Calculated properties

Formula & System & Functional & Remark & Result \\
\hline
HfO2 in the monoclinic P21/c phase with cation-site fractions of 6.25% Al and 3.12% Ce and a compensating O-site vacancy fraction of 1.56% & stress-free, one quasi-random Hf29Al2CeO63 cell & r²SCAN+rVV10 & - & Q_Bader(Al), mean 2.60 e; Q_Bader(Hf), mean 2.72 e; Q_Bader(Ce), mean 2.40 e; Q_Bader(O), mean -1.37 e \\
cubic rocksalt (B1) Al0.83Sc0.17N with 16.7% gallium substitution on the cation sublattice & stress-free, one quasi-random Al32Sc8Ga8N48 cell & r²SCAN+rVV10 & - & Q_Bader(Al), mean 2.53 e; Q_Bader(Sc), mean 1.90 e; Q_Bader(Ga), mean 1.75 e; Q_Bader(N), mean -2.30 e \\
layered hexagonal (held flat) AlN with Mg on 4.17% of the cation sites and Ta on 2.08% of the cation sites & stress-free, one quasi-random Al45Mg2TaN48 cell & r²SCAN+rVV10 & - & Q_Bader(Al), mean 2.53 e; Q_Bader(Mg), mean 1.71 e; Q_Bader(Ta), mean 2.58 e; Q_Bader(N), mean -2.49 e \\
wurtzite AlN with Mg on 16.7% of the cation sites and Hf on 16.7% of the cation sites & (0001) film at 0% biaxial strain, one quasi-random Al32Mg8Hf8N48 cell & r²SCAN+rVV10 & - & Q_Bader(Al), mean 2.49 e; Q_Bader(Mg), mean 1.69 e; Q_Bader(Hf), mean 2.32 e; Q_Bader(N), mean -2.33 e \\
Er-substituted AlN in the zinc blende structure, with an Er cation site fraction of 16.7% & stress-free, one quasi-random Al40Er8N48 cell & r²SCAN+rVV10 & - & Q_Bader(Al), mean 2.48 e; Q_Bader(Er), mean 1.87 e; Q_Bader(N), mean -2.38 e \\
aluminum and niobium co-doped HfO2, monoclinic P21/c polymorph, 12.5% and 12.5% of cation sites respectively & stress-free, one quasi-random Hf24Al4Nb4O64 cell & r²SCAN+rVV10 & - & Q_Bader(Al), mean 2.60 e; Q_Bader(Hf), mean 2.72 e; Q_Bader(Nb), mean 2.88 e; Q_Bader(O), mean -1.36 e \\
ZB AlN containing 4.17% calcium and 4.17% silicon (cation basis) & stress-free, one quasi-random Al44Ca2Si2N48 cell & r²SCAN+rVV10 & - & Q_Bader(Al), mean 2.49 e; Q_Bader(Si), mean 3.14 e; Q_Bader(Ca), mean 1.40 e; Q_Bader(N), mean -2.47 e \\
Pca2₁ ZrO2 with 6.25% Al on cation sites, compensated by vacancies on 1.56% of O sites & (001) film at +2% biaxial strain, one quasi-random Zr30Al2O63 cell & r²SCAN+rVV10 & the polar phase is strongly distorted & Q_Bader(Al), mean 2.59 e; Q_Bader(Zr), mean 2.69 e; Q_Bader(O), mean -1.36 e \\
wurtzite Al0.75Sc0.25N with 2.08% Si on the cation sublattice and 2.08% C on the anion sublattice & stress-free, one quasi-random Al35Sc12SiCN47 cell & r²SCAN+rVV10 & - & Q_Bader(Al), mean 2.49 e; Q_Bader(Sc), mean 1.89 e; Q_Bader(Si), mean 3.06 e; Q_Bader(N), mean -2.34 e; Q_Bader(C), mean -3.02 e \\
beryllium-substituted zincblende Al0.75Sc0.25N with a cation-site dopant fraction of 12.5% balanced by vacancies at 4.17% of the nitrogen positions & stress-free, one quasi-random Al30Sc12Be6N46 cell & r²SCAN+rVV10 & - & Q_Bader(Al), mean 2.48 e; Q_Bader(Sc), mean 1.86 e; Q_Bader(Be), mean 1.71 e; Q_Bader(N), mean -2.33 e \\
wurtzite AlN with Zn on 4.17% of the cation sites and Si on 4.17% of the cation sites & stress-free, one quasi-random Al44Zn2Si2N48 cell & r²SCAN+rVV10 & - & Q_Bader(Al), mean 2.50 e; Q_Bader(Zn), mean 1.10 e; Q_Bader(Si), mean 3.15 e; Q_Bader(N), mean -2.47 e \\
wurtzite AlN with Zn on 8.33% of the cation sites and Zr on 8.33% of the cation sites & (0001) film at -1% biaxial strain, one quasi-random Al40Zn4Zr4N48 cell & r²SCAN+rVV10 & - & Q_Bader(Al), mean 2.50 e; Q_Bader(Zn), mean 1.09 e; Q_Bader(Zr), mean 2.28 e; Q_Bader(N), mean -2.36 e \\